Computed values

Calculations on a surface N atom (bonded to 2 Si, and to Si of the adsorbate; 0.2 Å below the adsorbate-free surface's top heavy atom) beside intact adsorbed Si(OEt)4 on bare (0001)-oriented β-Si3N4 surface (coverage 0.67 per nm²) with PBEsol ΔSCF on r2SCAN+rVV10 geometries (remark: its lab check passed, but had no case like this; the surface is metastable, as it has a lower form; partly dissociated, with a bond stretched by over 18%) yield a core-level N 1s binding energy (from the vacuum level of the adsorbate-free surface, calibrated to one measured line) of 403.34 eV and a core-level N 1s binding-energy shift (relative to the substrate's own line) of 0.53 eV. Calculations on an N atom (bonded to 2 C and Sn; one of 2 alike) of intact adsorbed Sn(NMe2)4 on dehydrated amorphous SiO2 with strained, exposed Si sites and 1.4 free OH/nm² (coverage 0.69 per nm²) with r2SCAN ΔSCF on r2SCAN+rVV10 geometries (remark: its lab check passed, but had no case like this; one small patch, and a learned potential made the glass; the surface is metastable, as it has a lower form) yield a core-level N 1s binding energy (from the vacuum level of the adsorbate-free surface, calibrated to one measured line) of 404.33 eV. Calculations on an N atom (in a molecule with no bond to the surface; bonded to H and 2 Si) of intact adsorbed SiMe3(NHSiMe3) on clean MgO(100) surface (coverage 0.71 per nm²) with PBEsol ΔSCF on r2SCAN+rVV10 geometries (remark: its lab check passed, but had no case like this) yield a core-level N 1s binding energy (from the vacuum level of the adsorbate-free surface, calibrated to one measured line) of 402.73 eV. With PBEsol ΔSCF on HSE06 geometries, we obtain for an added N atom (bonded to 1 H at 1.02 Å, 1 Zn at 1.96 Å and 2 Hf at 2.12 to 2.19 Å; at the interface) at an O vacancy with added NH (charge 0; 0.1 Å into the amorphous In3GaZn2O8 from the interface) in a stack of amorphous HfO2 on amorphous In3GaZn2O8 (remark: atoms' shifts narrowly missed their lab check; one small model of the interface; a lower structure may be missing) a core-level N 1s binding energy (on a scale that puts the mean O 1s line of the amorphous HfO2 at 531 eV, calibrated to one measured line of each element) of 397.36 eV.